[GGA-PBEsol] trigonal MoSiC2 (P3m1), neutral vacancy on the silicon sublattice (V_Si) (site 2 of 2), 32-atom cell: DOS near E_F (about ±0.4 eV) = 0.432 states/eV per atom
[HSE] rhombohedral Al2NP (R3m), neutral nitrogen-on-phosphorus antisite defect (N_P), 28-atom cell: calculated largest energy gap near the Fermi level = 0.711 eV, calculated energy of the lowest unoccupied state relative to the highest occupied state = 0.711 eV
[optB86b-vdW] triclinic GeSi2 (P-1), neutral germanium-on-silicon antisite defect (Ge_Si) (site 4 of 4), 24-atom cell, Ge-rich (remark: doubtful: it includes the strain energy of another functional's geometry): defect formation enthalpy ΔH_f = 0.1 eV
[r²SCAN] rock-salt LiCl (Fm-3m) (remark: doubtful): highest Gamma-point phonon wavenumber of the calculated cell = 284.5 1/cm
[PET-OMat-S (machine-learned potential)] monoclinic ordered MgSn0.5Si0.5N2 (Pc), neutral vacancy on the nitrogen sublattice (V_N) (site 1 of 4), 32-atom cell, from the pure elements: defect formation enthalpy ΔH_f = 3.9 eV
[SevenNet-0 (machine-learned potential)] orthorhombic ordered Sn0.25Si0.75O2 (Cmmm), fluorine at the oxygen position (F_O) (next to 3 Si), 1 in 32: substitutional energy = -0.4 eV
[DFT-LDA] orthorhombic AlGa5As2Sb4 (C222): calculated electronic band gap = 0.2 eV
[GGA-PBEsol] tetragonal NbTe4 (P4/mcc), (1 1 0) slab, 18.7 Å film: work function φ = 4.0 eV
[GGA-PBE] tetragonal PbSbO2Br (I4mm): cell volume per atom = 20 Å³/atom
[GGA-PBE] rhombohedral NaBa3BiO6 (R-3c) (remark: doubtful: it includes the strain energy of another functional's geometry): enthalpy of formation = -2.0 eV per atom
[GGA-PBE] orthorhombic ordered Sn0.5Ge0.5 (Fmmm): cell volume per atom = 24 Å³/atom
[GGA-PBE] SrTe, (110) slab, about 9 Å thick, with Zn for the outermost Sr: electron affinity (EA) = 5.5 eV
[r²SCAN] orthorhombic NbTi3O8 (Cmmm), neutral vacancy on the oxygen sublattice (V_O) (site 3 of 3), 24-atom cell (remark: doubtful: the average over energy may be far from the value at the Fermi level itself, and can even change the other way): DOS near E_F (about ±0.4 eV) = 0.467 states/eV per atom
[SevenNet-0 (machine-learned potential)] C49 TiSi2 (Cmcm), (100) surface, 3.5 Å film: surface energy per unit area = 1.8 J m-2
[r²SCAN] orthorhombic ordered GaP0.4As0.6 (Imm2), (1 0 0) slab, 5.9 Å film: surface energy per unit area = 0.8 J m-2
[GGA-PBE] orthorhombic AuGa (Pnma), (0 0 1) slab, 16.1 Å film: surface energy per unit area = 0.8 J m-2
[LAK] monoclinic HfO2 (P21/c), (010) surface, 5.2 Å film: electron affinity (EA) = 2.0 eV [measured: HfO2 (phase not stated): electron affinity 2.5 eV]
[GGA-PBEsol] rhombohedral ordered Mg0.25Cd0.75S (R3m), gold at the magnesium position (Au_Mg), 1 in 4 (remark: doubtful: the moment doesn't fit the electron count, so bands are partly filled on this k-mesh): total magnetic moment per cell = 0.736 Bohr magnetons, maximum spin magnetic moment on a single atom = 0.190 Bohr magnetons
[GGA-PBE] trigonal ordered In0.5Al0.5P (P3m1), tin at the aluminum position (Sn_Al) (site 1 of 2), 1 in 8: lattice parameter along the a axis = 4.080 Å, lattice constant c = 13.32 Å, mean dopant–neighbour distance over the 4 closest atoms = 2.619 Å, change in average atomic volume = 1.950 %
[PW91] rhombohedral PdPtTe2 (R3m), (11-20) slab, 6.0 Å film: DOS near E_F (about ±0.2 eV) = 0.657 states/eV per atom
[optB88-vdW] Ti5Nb (Cm), (010) surface, 7.1 Å film: work function φ = 3.5 eV
[RPBE] tetragonal RbNbO3 (P4mm), neutral vacancy on the rubidium sublattice (V_Rb), 30-atom cell: calculated largest energy gap near the Fermi level = 1.725 eV, calculated energy of the lowest unoccupied state relative to the highest occupied state = 0.000 eV
[GGA-PBE] trigonal ordered GaAs0.5Sb0.5 (P3m1): cell volume per atom = 27 Å³/atom
[optB88-vdW] monoclinic ordered PdTe0.5Se1.5 (P2_1), 2D slab, 2 layers (remark: doubtful: it includes the strain energy of another functional's geometry): cleavage energy = 0.5 J m-2